First-principles data

wurtzite-derived Mg$_{2}$PN$_{3}$
functional: r²SCAN
low-frequency dielectric constant: 9.3

Ag$_{2}$HgSiTe$_{2}$Se$_{2}$ in #5
functional: r2SCAN+rVV10
c$_{V}$(298 K): 0.221 kJ/(kg K)

Cs2Pt3Se4 in Fmmm
functional: r2SCAN and r2SCAN+rVV10
highest infrared-active longitudinal optical mode frequency: 225 1/cm

GdH3 in P-3c1
functional: r²SCAN
nearest-neighbour spacing d(H–H): 2.14 Å
Gd–H nearest-neighbor distance: 2.17 Å

BiTaO4 in Pnc2, electrons
functional: r2SCAN with spin–orbit coupling
Seebeck coefficient α for a doping density of 1e+18/cm³ at 600 K: -728 uV/K
Seebeck coefficient α for a doping density of 1e+19/cm³ at 600 K: -530 uV/K
Seebeck coefficient α for a doping density of 1e+20/cm³ at 600 K: -332 uV/K
Seebeck coefficient α for a doping density of 1e+21/cm³ at 600 K: -145 uV/K

antiperovskite lithium oxide bromide, electron carriers
functional: r2SCAN with spin–orbit coupling
Seebeck coefficient α for a doping density of 1e+18/cm³ at 600 K: -592 uV/K
Seebeck coefficient α for a doping density of 1e+19/cm³ at 600 K: -395 uV/K
Seebeck coefficient α for a doping density of 1e+20/cm³ at 600 K: -207 uV/K
Seebeck coefficient α for a doping density of 1e+21/cm³ at 600 K: -74 uV/K

Ba$_{6}$N$_{2}$Te$_{3}$ in #167
functional: HSE
ε$_{inf}$: 5.92
refraction index: 2.43
birefringence: 0.002
reflectance R (hν < E$_{g}$): 0.174
electronic dipole polarizability: 55.1 Å³ per formula unit

PdCrO4 in Cmmm
functional: r2SCAN+U and HSE06
ε$_{inf}$: 9.93
ε$_{ionic}$: 9.89
refraction index: 3.15
birefringence: 0.265
reflectance R (hν < E$_{g}$): 0.269
electronic dipole polarizability: 10.7 Å³ per formula unit

Bi2MnPdO6 in R3
functional: r2SCAN+U and HSE06
wavenumber ν̃ of the most intense IR line: 340 1/cm
integrated intensity of the strongest infrared absorption band: 1777 km/mol
ΣI_IR: 8935 km/mol
highest infrared-active longitudinal optical mode frequency: 571 1/cm

Zr$_{4}$C$_{2}$SbSe in #187
functional: PBEsol with spin–orbit coupling
unscreened plasma energy ħω_pl: 4.0 eV
⟨v_F²⟩^(1/2): 0.55 ×10⁶ m/s
total DOS at the Fermi level (both spins): 0.34 per eV per atom
λ$_{e}$-ph: 0.37
transport e-ph coupling strength (λ$_{tr}$): 0.39
energy below which phonons contribute 50% of the transport coupling constant λ$_{tr}$: 18 meV

ZnSc$_{2}$Se$_{4}$ in #227, electron carriers
functional: HSE06 with spin–orbit coupling
(S²σ/τ)_max at T = 300 K: 1.9 ×10¹⁰ W/(m K² s)
(S²σ/τ)_max at T = 600 K: 5.3 ×10¹⁰ W/(m K² s)
(S²σ/τ)_max at T = 900 K: 9.5 ×10¹⁰ W/(m K² s)

ordered Ga$_{0.5}$Al$_{1.5}$O$_{3}$ in #148
functional: r²SCAN
Frohlich mass (hole): 4.0 m_e
Fröhlich effective mass for electrons: 0.40 m_e